First-principles data

Within vdW-DF2, alpha-dicobalt silicate (remark: in its own antiferromagnetic order) is found to have a net magnetic moment μ of 0.0 μB per atom.
Th2S3 (space group Pnma) was studied in BLYP, where its net magnetic moment μ equals 0.0 μB per atom.
Within revPBE+D3, Yb2Ti2O7 (space group Fd-3m) is found to have a net magnetic moment μ of 0.2 μB per atom.
Within AM05, TmPt2 (space group Fd-3m) (remark: 4f moments left out) is found to have a net magnetic moment μ of 0.0 μB per atom.
Experimentally, HgCr2S4 (Fd-3m) has a saturation moment per atom of 0.78 μB (spinel, in a saturating field, metamagnetic, spiral order in zero field). Within revPBE+D3, mercury thiochromite (space group Fd-3m) (remark: D3 may have made this false) is found to have a net magnetic moment μ of 0.9 μB per atom.
Fe4PrP12 (space group Im-3) was studied in revTPSS (remark: 4f moments left out), where its net magnetic moment μ equals 0.0 μB per atom.
Within r2SCAN+rVV10, PdCrO2 (space group R-3m) (remark: in its own antiferromagnetic order) is found to have a net magnetic moment μ of 0.0 μB per atom.
schafarzikite (FeSb2O4) was studied in optB86b-vdW (remark: in its own antiferromagnetic order), where its net magnetic moment μ equals 0.0 μB per atom.
MnNi (space group P4/mmm) was studied in r2SCAN0, where its net magnetic moment μ equals 2.5 μB per atom.
Within HSE06 hybrid DFT, AlTiNi2 (space group Fm-3m) is found to have a net magnetic moment μ of 0.2 μB per atom.
CdCl2-type nickelous iodide was studied in r2SCAN meta-GGA (remark: in its own antiferromagnetic order), where its net magnetic moment μ equals 0.0 μB per atom.
Experimentally, InSc3 (P63/mmc) has a saturation moment per atom of 0.03 μB. hexagonal InSc3 (space group P63/mmc) was studied in r2SCAN meta-GGA, where its net magnetic moment μ equals 0.5 μB per atom.
filled skutterudite Ru4LaP12 was studied in DFT-LDA, where its net magnetic moment μ equals 0.0 μB per atom.
Within PBE0, Mn2CaO4 marokite (remark: in its own antiferromagnetic order) is found to have a net magnetic moment μ of 0.0 μB per atom.
Within optB88-vdW, L12 Pt3Sc is found to have a net magnetic moment μ of 0.0 μB per atom.
Within r2SCAN+D3, C14 Mn2Nb (remark: in its own antiferromagnetic order) is found to have a net magnetic moment μ of 0.0 μB per atom.